First-principles data

With r²SCAN, of the electrons alone, at long wavelengths, we obtain for K1 Sc1 Te2 (space group P3m1, No. 156) a birefringence magnitude of 0.634 and a n of 2.546.

Calculations on Ge2 Ho1 Pd2 (space group P4/nmm, No. 129) with DFT (PBEsol) (remark: 4f levels left out) yield a computed band gap of 0.0 eV.

Calculations on Ca1 Ge1 Sc1 (space group P4/nmm, No. 129) with r²SCAN+rVV10 yield a formation energy of -0.7 eV/atom.

Calculations on Fe6 Ge1 Sn1 (space group P4/mmm, No. 123) with r²SCAN, from the Fermi surface yield a directionally averaged Drude plasma energy of 5.23 eV.